Crystal, Symmetry, Case, Theory, Remark, BSE absorption cross-section at the first O K-edge peak [Mb]
2H delafossite CuAlO2, -, -, the Bethe-Salpeter equation for an X-ray absorption spectrum (on r2SCAN's bands), -, 1.04
monoclinic Rb2MoO4, C2/m, -, the Bethe-Salpeter equation for an X-ray absorption spectrum (on r2SCAN's bands), at one of O's 3 sites, 3.01
rhombohedral ZrSnO3, R-3, -, the Bethe-Salpeter equation for an X-ray absorption spectrum (on r2SCAN's bands), -, 2.00
tetragonal HoPO4, I41/amd, -, the Bethe-Salpeter equation for an X-ray absorption spectrum (on r2SCAN's bands), -, 2.62
rhombohedral RbIO3, R3m, -, the Bethe-Salpeter equation for an X-ray absorption spectrum (on r2SCAN's bands), -, 2.74
orthorhombic PdP2O6, Pmna, -, the Bethe-Salpeter equation for an X-ray absorption spectrum (on r2SCAN's bands), at one of O's 2 sites, 1.01
trigonal BaSr2MgSi2O8, P-3m1, -, the Bethe-Salpeter equation for an X-ray absorption spectrum (on r2SCAN's bands), at one of O's 2 sites, 2.12
InTaO3, C2/m, -, the Bethe-Salpeter equation for an X-ray absorption spectrum (on r2SCAN's bands), -, 2.25
CaBi2Ta2O9, Cmc21, -, the Bethe-Salpeter equation for an X-ray absorption spectrum (on r2SCAN's bands), at one of O's 5 sites, 1.84
triclinic CaH4As2O8, P-1, -, the Bethe-Salpeter equation for an X-ray absorption spectrum (on r2SCAN's bands), -, 2.68
orthorhombic MgSeO4, Cmcm, -, the Bethe-Salpeter equation for an X-ray absorption spectrum (on r2SCAN's bands), at one of O's 2 sites, 3.20
monoclinic BaGa2Sb2O7, C2, -, the Bethe-Salpeter equation for an X-ray absorption spectrum (on r2SCAN's bands), at one of O's 4 sites, 1.68
Sc3BO6, Cmc21, -, the Bethe-Salpeter equation for an X-ray absorption spectrum (on r2SCAN's bands), at one of O's 4 sites, 1.12
monoclinic Ba2Sn3O8, C2/m, -, the Bethe-Salpeter equation for an X-ray absorption spectrum (on r2SCAN's bands), at one of O's 3 sites, 1.32
monoclinic Rb2WO4, C2/m, -, the Bethe-Salpeter equation for an X-ray absorption spectrum (on r2SCAN's bands), at one of O's 3 sites, 3.31
hexagonal Bi2Si3O9, P63/m, -, the Bethe-Salpeter equation for an X-ray absorption spectrum (on r2SCAN's bands), at one of O's 2 sites, 1.45
hexagonal Si3As2O9, P63/m, -, the Bethe-Salpeter equation for an X-ray absorption spectrum (on r2SCAN's bands), at one of O's 2 sites, 1.20
monoclinic Sc2Ti2O7, C2/c, "element: O, site: O5", the Bethe-Salpeter equation for an X-ray absorption spectrum (on r2SCAN's bands), at one of O's 7 sites, 1.73
pyrochlore La2Ce2O7, -, -, the Bethe-Salpeter equation for an X-ray absorption spectrum (on r2SCAN's bands), at one of O's 2 sites, 1.54
tetragonal AgBiCr2O8, I-4, -, the Bethe-Salpeter equation for an X-ray absorption spectrum (on r2SCAN's bands), at one of O's 2 sites, 2.24
monoclinic Y2O2(O2), C2/m, "element: O, site: O2", the Bethe-Salpeter equation for an X-ray absorption spectrum (on r2SCAN's bands), -, 5.41
Rb2BaO2, P-3m1, -, the Bethe-Salpeter equation for an X-ray absorption spectrum (on r2SCAN's bands), -, 0.66
orthorhombic RbHSeO4, P212121, -, the Bethe-Salpeter equation for an X-ray absorption spectrum (on r2SCAN's bands), at one of O's 4 sites, 3.28
triclinic KCrO3F, P1, "element: O, site: O2", the Bethe-Salpeter equation for an X-ray absorption spectrum (on r2SCAN's bands), at one of O's 6 sites, 3.04